Simulation summary

Crystal	Symmetry	Method	Remark	Result
Hf2ZrN2	R3m	HSE06 hybrid DFT	doubtful: it includes the strain energy of another functional's geometry	enthalpy of formation -1.6 eV atom⁻¹
BeCdHg4Zn2Te8	Cm	DFT (PBEsol)	-	mean atomic volume 31 Å³ per atom